Simulation summary

* atomic Cl adsorbed on fluorinated monoclinic ZrO2(001), with 7.5 bridging F per nm², 0.93 adsorbates per nm²: RPBE-D3//r²SCAN+rVV10 (remark: not checked against measurements) E_ad (negative values indicate attraction to the surface) -0.86 eV, ΔE_ads relative to ½ Cl2(g) 0.43 eV